- diamond-cubic germanium (Fd-3m), substitutional C impurity next to a substitutional N impurity, at the measured lattice, charge 0, spin 1/2, about C3v symmetry, nucleus: Ge with 4 Ge at 2.44 to 2.47 Å, 3.54 Å from the atom with the most spin, mean of 3 alike: r2SCAN on HSE06 geometries (remark: the isotropic part lacks core polarization) isotropic ⁷³Ge hyperfine constant -14.2 MHz, ⁷³Ge dipolar hyperfine constant T (A∥ = a_iso + 2T) -2.75 MHz
- interstitial H near the interface of SiO2 on relaxed Si0.25Ge0.75(001), 0.6 Å into the Si0.25Ge0.75 from interface 2, bonded to 2 Si at charge +1, bonded to 1 Si at charge -1: HSE06 (remark: one site in one model; its rebonding leaves an atom further out short of a bond; this method missed its lab check; includes rebonding) 1D configuration coordinate offset ΔQ, charge states +1/-1 9.2 amu^½ Å
- reaction Ru(CH3)Cp(CO)2* + O* → Ru(CH3)Cp(CO)* + CO2* on Ru(0001) precovered with 10.1 O per nm², in-plane cell area 1.59 nm²: optB88-vdW//rev-vdW-DF2 (remark: the same calculation in rev-vdW-DF2 missed its lab check on clean surfaces' barriers; the barrier may be too high, as the path starts above the reactants' lowest state; the barrier may be too low, as DFT didn't follow the whole path; DFT didn't follow the whole path) E_a relative to separately adsorbed reactants 1.48 eV
- clean In0.5Ga0.5As(110), O atom (in OH; bonded to H, and to Ga of the surface; accepting an H bond from O) of reacted H2O2 (split into OH (on As) and OH (on Ga)), coverage = 0.69/nm2: PBEsol ΔSCF on r2SCAN+rVV10 geometries (remark: not checked against measurements; the alloy is an ordered stand-in; other products may be lower) shift in oxygen 1s binding energy from that of oxygen bonded to hydrogen and oxygen in H2O2 vapor -5.25 eV
- perovskite BaTiO3 with 4 Ba replaced by Ca and 4 Ti by Hf in a supercell of 8 formula units, one special quasirandom structure, stress-free: PBEsol (remark: not checked against measurements; the perovskite cell's tilts and polarity may come from its cation order) energy measured from the phase-separated perovskites 0.5 BaTiO3 + 0.5 CaHfO3 182.9 meV per formula unit
- gaseous VH(vinyl)3, name: hydridotrivinylvanadium: binary-encounter-Bethe (BEB) theory on Hartree-Fock orbitals with an ωB97M-V threshold (remark: not checked against measurements) electron-impact total ionization cross section (TICS) at 8 eV 0.0542 Å², electron-impact total ionization cross section (TICS) at 10 eV 0.226 Å², electron-impact total ionization cross section (TICS) at 12 eV 1.17 Å², electron-impact total ionization cross section (TICS) at 15 eV 3.44 Å², electron-impact total ionization cross section (TICS) at 20 eV 7.26 Å², electron-impact total ionization cross section (TICS) at 30 eV 13.0 Å²
- C_i near the SiO2/4H-SiC interface, polar (0001) and (000-1) faces, 2.1 Å into the amorphous SiO2 from interface 1, the Si face, (0001), of 4H-SiC against SiO2, bonded to 1 O at charge +2, bonded to 1 H + 1 O + 1 Si at charge -1: TASK (remark: one site in one model; its rebonding leaves an atom further out short of a bond; the defect moves or rebonds away from this site; its depth differs with its charge; the same calculation in HSE06 missed its lab check) effective correlation energy U for defect charge q = +1 -1.41 eV
- the reaction MoO2Cl2* + Si* → MoO2Cl* + SiCl* on Si-terminated Mo3Si(110) precovered with 11.8 O per nm², 1.35 nm² cell: r2SCAN+rVV10//rev-vdW-DF2 (remark: the same calculation in rev-vdW-DF2 missed its lab check on clean surfaces' barriers; the surface itself rearranges; the layer rearranges into a higher form than its reference, and a lower one may exist; it may split as it lands; the layer has a lower arrangement that the search missed; the barrier may be too high, as the path starts above the reactants' lowest state) E_a relative to separately adsorbed reactants 4.04 eV
- gaseous MgH(NHMe), name: hydrido(methylamido)magnesium: binary-encounter-Bethe (BEB) theory on Hartree-Fock orbitals with an ωB97M-V threshold (remark: this method missed its lab check) total electron ionization (EI) cross-section maximum 9.01 Å²
- isolated Ta adatom on Co(0001) under 3% biaxial tensile strain: transition-state theory on RPBE (remark: not checked against measurements) k_hop per path along the easiest direction (T = 25 °C) 1.7e+07 s⁻¹, k_hop per path along the easiest direction (T = 100 °C) 1.8e+08 s⁻¹, k_hop per path along the easiest direction (T = 250 °C) 2.7e+09 s⁻¹, k_hop per path along the easiest direction (T = 400 °C) 1.2e+10 s⁻¹
- amorphous WO3, reaction W-O + HF → W-F + H-O of one molecule with one W-O bond, lowest found in a search over such bonds: r2SCAN on r2SCAN+rVV10 geometries (remark: the same calculation in r2SCAN+rVV10 missed its lab check on reaction energies; a learned potential made the glass; its cells are open ones, with large voids; the search is unsure in glasses with a metal; the attacked bond doesn't fully break) E(product) − E(empty glass) − E(free molecule) -1.32 eV
- fluorinated β-Ga2O3(010), with 11.6 F per nm², ligand transfer F* + BCl3 → Cl* + BFCl2, which hands Cl to a top Ga atom (originally bonded to 3 F and 2 O), 1.37 nm² cell: HSE06-D3(BJ)//r2SCAN+rVV10 (remark: r2SCAN+rVV10 missed its lab check on barriers; a higher saddle may lie on the way; a more strongly bound state lies off this path; no saddle was found; the ligand ends on another atom; the surface is metastable, as it has a lower form) overall activation energy with desorption included, taken as the largest climb from any state to a later one 0.50 eV
- GaN(0001) with NH2 (θ = 3/4) and NH3 (θ = 1/4) coadsorbed on separate top-layer Ga atoms, F atom (in C5HF6O2, which has no bond to the surface; bonded to C; one of 6 alike) of reacted hexafluoroacetylacetone (enol) (split into C5HF6O2 (with no bond to the surface) and H (on N)), coverage = 0.95/nm2: PBEsol ΔSCF on r2SCAN+rVV10 geometries (remark: its lab check passed, but had no case like this; the slab has an unscreened polarization field; the slab's own field lowers the top's lines by roughly 0.2 eV against the substrate's; other products may be lower) F 1s core-level binding energy (CLBE, from the surface's pre-adsorption vacuum level, aligned to one measured peak) 692.06 eV
- the aqueous cleavage of the Ti-O bond of TiF3-OTi(OH)3 (a cluster model of TiO2) by HF2⁻, 3 further explicit waters, etchant at 1 mol/L, a path on which the metal first binds the new group: r2SCAN-D4/SMD//B3LYP-D4 (remark: this method missed its lab check; the metal has fewer neighbors than in many solids, so may react far more easily than its film; the metal may hold too few waters; ωB97M-V's barriers on metals are below measured ones; forms with a further bridge, which can be much lower, were left out) ΔG‡(25 °C, largest rise from reactants or any earlier minimum) 61.5 kJ mol⁻¹, log10 of the Eyring rate constant per bond (s⁻¹) at 25 °C and 1 M etchant 2.0
- o-hafnium dioxide (Pca2_1), substitutional N impurity at the O site next to a H interstitial defect, charge +2, at a 3-fold site of O, C1 symmetry, atom: the defect's H, with 1 N as neighbours: r2SCAN H···A distance (A = nearest acceptor faced by N–H, here O) 2.2 Å, donor–acceptor distance d(N···O) for the closest acceptor faced by N–H 3.1 Å, angle at H between the donor N and the nearest acceptor (O) that the N-H group faces 147 degrees
- C2H4 on Rh(100): rev-vdW-DF2 (remark: this method missed its lab check) adsorption energy ΔE_ads (exothermic negative) -1.43 eV, formation energy (reference species: CH4(g), H2(g)) 0.92 eV
- gas-phase reaction of SiH3N(CH3)2 with CH3CH2OH giving SiH2(N(CH3)2)(OCH2CH3) and H2: PBE0-D3(BJ)//ωB97X-D3(BJ) enthalpy change from reactants to products at 298 K -98.1 kJ mol⁻¹
- N_O with added H near the a-Al2O3/a-InGaZnO4 interface, in the amorphous InGaZnO4, 2.5 Å away from interface 1: HISS (remark: one site in one model; a metastable level in HSE06; the passivant doesn't stay bonded at the defect; includes a wider rearrangement of the stack; an unsure charge correction; the same calculation in HSE06 missed its lab check) +6/+5 trap level above the valence band edge of amorphous InGaZnO4 2.50 eV
- amorphous ternary oxide containing indium and zinc in a mole ratio of 1 to 2, O atom (bonded to 1 In and 3 Zn; 2.42 Å from the defect) at an O vacancy (charge +2; the missing O was bonded to 4 Zn; nearest metals Zn at 2.0 Å, Zn at 2.4 Å, Zn at 2.8 Å, Zn at 2.8 Å and Zn at 3.1 Å): r2SCAN (remark: such values missed their lab check; a learned potential made the glass; includes a lasting rearrangement of the glass) ¹⁷O C_Q 4.16 MHz, η_Q 0.14
- boron nitride (BN), struck N lattice atom, hexagonal BN structure, bonded to 3 B, 192-atom cell at 0 K, at r2SCAN+rVV10's lattice, kicked about 3° off [11-20], 33° from pointing at a bonded neighbour, on a line that passes 0.1 Å from the N atom 2.5 Å ahead, one trajectory after a recoil of 32.6 eV: r2SCAN molecular dynamics E_pot(t = 2.66 fs) − E_pot(perfect crystal) 8.33 eV, E_pot(t = 3.76 fs) − E_pot(perfect crystal) 12.28 eV, E_pot(t = 5.64 fs) − E_pot(perfect crystal) 12.86 eV, E_pot(t = 7.93 fs) − E_pot(perfect crystal) 17.81 eV, E_pot(t = 11.66 fs) − E_pot(perfect crystal) 22.58 eV, E_pot(t = 17.36 fs) − E_pot(perfect crystal) 23.37 eV
- O vacancy decorated with 2 H atoms near the amorphous La2O3/amorphous SiO2 interface, in the amorphous La2O3, 0.5 Å away from interface 1: r2SCAN (remark: one site in one model; shallow levels aren't counted; the passivant doesn't stay bonded at the defect; includes a wider rearrangement of the stack; its depth differs with its charge) lowest-formation-energy charge state with the Fermi level at the valence band edge of amorphous La2O3 4 e, charge state of lowest formation energy at the conduction band minimum of amorphous La2O3 0.00 e
- monoclinic β polymorph of Ga2O3 (C2/m) with Ga-site Mn doping (site fraction 8.33%, dopant density 3.2×10²¹/cm³), r2SCAN cell dimensions of the dopant-free crystal, periodic neutral dopants on 6-coordinate sites with O ligands, local point group m, spin-orbit effects excluded: TASK on r2SCAN geometries (remark: not checked against measurements; another form is close in energy, and other methods may prefer it) net magnetisation per impurity atom 4 μ_B, μ(Mn) 3.86 μ_B, magnetic moment on the atoms neighboring Mn -0.05 μ_B
- Si-doped polar orthorhombic Hf0.25Zr0.75O2 (Pca2₁) with Si on 3.12% of cation sites, all stresses relaxed to zero, one SQS model Zr24Hf7SiO64, homogeneous (not domain-wall) switching with polar and spacer layers swapped: HSE06 on r2SCAN+rVV10 geometries (remark: another path to the same state is lower) theoretical electronic band gap (at the transition state) 6.03 eV
- Cl-covered Si0.5Ge0.5(100)(2×1) (two Cl per dimer, one on each atom), one impact of a neutral 35 eV Ar atom, along the surface normal, aimed 0.1 Å off the outermost atom (Cl), line of flight 0.10 Å from Cl located 2.0 Å above the top and 0.75 Å from Ge at the top, substrate at 0 K: PBEsol on r2SCAN geometries (remark: not checked against measurements; a longer run might end differently; one trajectory, not a mean) total-energy difference, final state (relaxed slab, departed species at rest) minus initial state (undisturbed slab, free projectile) 4.26 eV
- OH-terminated m-ZrO2(-111) (4.5 bridging OH nm⁻²), surface O atom (bonded to 3 Zr, and to Hf of the adsorbate; 1.0 Å below the adsorbate-free surface's top heavy atom) beside intact adsorbed Hf(OMe)4, coverage = 0.75/nm2: PBEsol ΔSCF on r2SCAN+rVV10 geometries (remark: its lab check passed, but had no case like this; a bond of the surface opens) O 1s core-level binding energy (CLBE, from the surface's pre-adsorption vacuum level, aligned to one measured peak) 534.95 eV, O 1s core-level shift with respect to the substrate line 0.12 eV
- amorphous ternary oxide containing indium and gallium in a mole ratio of 1 to 1, O atom (neighbours Ga at 1.80 Å (which has 4 O), In at 2.07 Å (6 O), In at 2.20 Å (4 O); 2.87 Å from the defect) at an O vacancy with one H 2.6 Å away (charge -1; as H on metal; the missing O was bonded to 2 In and 1 Ga; the metals nearest to the vacant site are Ga at 1.6 Å, In at 1.9 Å, In at 2.0 Å, Ga at 3.6 Å and In at 3.7 Å): r2SCAN (remark: such values missed their lab check; a learned potential made the glass; metals trap two of the electrons, and in HSE06 such forms are almost never as stable as charge +1) ¹⁷O C_Q 5.22 MHz, η_Q 0.70
- InGaZnO4 (P2/m), Al on Ga's site next to a vacancy of Zn, with its cations ordered, net spin 1 μB at charge -1 and 0 μB at charge -2: DD-r2SCAN (remark: one charge is never the lowest (negative U); the carrier changes its orbital on the way; from an extrapolated curve; such barriers missed their lab check, and real ones can be far lower) classical thermal barrier for hole capture from the 1D configuration-coordinate model, starting charge state -2 0.09 eV
- 2H-tungsten(IV) selenide (P6_3/mmc), Mo interstitial defect: r2SCAN+rVV10 with HSE06 band edges (remark: a lower state may be missing; less sure for a partly filled d or f shell) acceptor ionization energy (-/0) 1.28 eV, E_c − ε(-/0) 0.22 eV
- zinc blende aluminium arsenide, substitutional Te impurity at the As site next to an As vacancy, ground-state configuration in each charge state: HSE06 (remark: the pair may not be bound; not checked against measurements) (+2/0) charge transition level above the VBM at -1.5% hydrostatic volume change 0.856 eV, (+2/0) charge transition level above the VBM at +1.5% hydrostatic volume change 0.976 eV, ε(+2/0) − E_VBM at -2% (001) biaxial strain, lowest-energy orientation 0.627 eV, ε(+2/0) − E_VBM at +2% (001) biaxial strain, lowest-energy orientation 0.826 eV, thermodynamic transition level (+2/0) relative to the valence band maximum, uniaxial stress along [110] giving -1% strain, energetically preferred orientation 0.818 eV, thermodynamic transition level (+2/0) relative to the valence band maximum, uniaxial stress along [110] giving +1% strain, energetically preferred orientation 0.890 eV
- clean InP(110), surface In atom (bonded to 3 P, and to N of the adsorbate; 0.3 Å below the adsorbate-free surface's top heavy atom) beside intact adsorbed HfCp(NMe2)3, coverage = 0.68/nm2: PBEsol ΔSCF on r2SCAN+rVV10 geometries (remark: its lab check passed, but had no case like this) In 3d5/2 core-level shift with respect to the substrate line -0.11 eV
- individual Mn atom on the (100) surface of Fe: RPBE (remark: functionals disagree on its spin) ΔE_ex (exchange with a surface atom) -0.340 eV
- aluminum diffusion along the (001) Σ5 twist boundary in fcc Cu: PBEsol (remark: the same calculation in r2SCAN missed its lab check) activation energy for migration of the Al–vacancy pair on Cu sites along [310] 0.34 eV